DFT results

tetragonal Ru₂Al₃ [I4/mmm], unsupported 0.44-nm-thick nanosheet with (110) faces, made, 2-layer slab / PBEsol on rescaled r2SCAN geometries (remark: this method missed its lab check on elements' work functions) / work function 4.69 eV
clean bixbyite In₂O₃(111) surface, etch step CH2F2(g) → CH2F (on 1 O) + F (on 2 In) (CH2F2 breaking its C-F bond), cell area 1.78 nm² / r2SCAN+rVV10 / change in the cell's outward dipole (with the products adsorbed, from the surface before the step) 0.08 e Å
N vacancy near the interface of Si₃N₄ on polar Al₀.₂₅Ga₀.₇₅N surfaces, depth 3.9 Å into Al₀.₂₅Ga₀.₇₅N from interface 1 (metal-face Al₀.₂₅Ga₀.₇₅N(0001)/Si₃N₄ interface), bonded to 4 Ga / TASK (remark: one site in one model; the same calculation in HSE06 missed its lab check) / transition level above valence band of Al0.25Ga0.75N (+3/+1) 0.11 eV / transition level above valence band of Al0.25Ga0.75N (+1/0) 2.58 eV / transition level above valence band of Al0.25Ga0.75N (0/-1) 2.87 eV
an O vacancy near the interface of Al2SiO5 on GaN(0001), 3.3 Å into the amorphous Al2SiO5 from interface 2, the N face, (000-1), of GaN against Al2SiO5, at a site bonded to 1 Al + 1 Si / HISS (remark: one site in one model; shallow levels aren't counted; a nearby site is lower; a lower state of another sort isn't counted; includes a wider rearrangement of the stack; a lower structure may be missing) / stable charge with the Fermi level at the VBM of GaN 2 e / stable charge with the Fermi level at the CBM of GaN 0.00 e
reaction Mo(PhEt)2* → Mo(cyclo[C(CHCH3)CHCHCHCHCH])(PhEt)* + H* on Mo(110) precovered with 4.6 NH per nm², 1.75 nm² cell, PhEt: ethylbenzene / harmonic transition-state theory on r2SCAN+rVV10//rev-vdW-DF2 (remark: the same calculation in rev-vdW-DF2 missed its lab check on clean surfaces' barriers; the barrier may be far too high, as the path may not begin at the reactant's lowest pose; may be too fast, as any rise to the separated fragments isn't counted) / log10 of the forward rate constant in s⁻¹ (200 °C) 10.6 / log10 of the forward rate constant in s⁻¹ (300 °C) 11.1 / log10 of the forward rate constant in s⁻¹ (400 °C) 11.5
α-cristobalite SiO₂(101) surface with 4.9 single silanol groups per nm², band of the Mo-O stretch of O bonded to Mo (one mode per cell) at the reacting site after the step O-MoOCl3* + H2S → O-MoOCl2(SH)* + HCl (earlier: MoOCl4 binds at O-H and loses Cl as HCl), 1.6 nm² surface cell / GGA-PBEsol (remark: not checked against measurements; the product may have lower forms; rough, from few k-points) / infrared intensity (per cell, summed over both in-plane directions) 120 km/mol
(0001) surface of fluorinated α-Al₂O₃, 10.2 F atoms/nm², reaction Al* + F* + CH3OH(g) → Al(OCH3)* + HF(g) at a top Al atom (originally bonded to 3 F and 3 O), rebuilt surface geometry, in-plane cell area 1.37 nm² / rev-vdW-DF2//r2SCAN+rVV10 (remark: not checked against measurements; the surface has many rebuilt forms, and lower ones may exist) / reaction energy of the ligand's uptake -0.49 eV
monoclinic hafnium oxide, niobium–lutetium complex (NbHf–LuHf), charge -1, spin 1/2, about C1 symmetry, nucleus: O with 1 Nb at 2.02 Å and 2 Hf at 2.07 to 2.12 Å, 2.02 Å from the atom with the most spin / DD-PBE0 on HSE06 geometries / isotropic ¹⁷O hyperfine coupling a 3.57 MHz / axial ¹⁷O hyperfine coupling b (A∥ = a + 2b) -3.70 MHz / net spin on the atom (in its Voronoi cell) 0.031 electrons
product complex of the gas-phase ligand exchange BHCl2 + BH3 → BH2Cl + BH2Cl, total electron spin 0 / r2SCAN-D4//ωB97X-D3(BJ) (remark: not checked against measurements) / enthalpy at 298 K relative to the separated reactants -111.1 kJ/mol
C on N's site with added H near the interface of Al2O3 on GaN(0001), Al₂O₃/GaN interface 1, gallium-polar (0001) orientation of the GaN, 1.5 Å into the GaN / r²SCAN (remark: one site in one model; includes a wider rearrangement of the stack; its depth differs with its charge; not checked against measurements) / binding energy (positive if bound) relative to a free H atom (charge +4 before and after) 3.24 eV / binding energy (positive if bound) relative to a free H atom (charge +3 before and after) 2.80 eV / binding energy (positive if bound) relative to a free H atom (charge +2 before and after) 2.69 eV / binding energy (positive if bound) relative to a free H atom (Fermi level at the VBM of GaN) 3.41 eV
oxidation by aqueous H₂SO₅ of the Si–H bond in SiGe modeled as a SiH₂(GeH₃)–H cluster, extra explicit H2O: 3, etchant: 1 M and preassociated, oxidation: single-step / ωB97M-V/SMD//B3LYP-D4 (remark: this method missed its lab check; probably too high, as this functional overestimates saddles with a long O-O bond) / Gibbs energy of the transition state relative to the separated reactants (Si-O forms, H-O forms, Si-H breaks, O-O breaks and 2 H transfers, 25 °C) 145.8 kJ/mol
aqueous scission of the germanium–silicon bond in GeH₂(SiH₃)-SiH₃ (a molecular model for SiGe) by HF in the presence of H₃O⁺, 3 more H2O in the explicit shell, preassociated etchant at 1 mol/L, dissociative (bond breaks first) / LC-ωPBE-D3(BJ)/SMD//B3LYP-D4 (remark: this method missed its lab check; no saddle was found, so a constrained structure stands in for it) / Gibbs energy of the second transition state relative to the separated reactants (Ge-F forms and 2 H transfers, 25 °C) 157.7 kJ/mol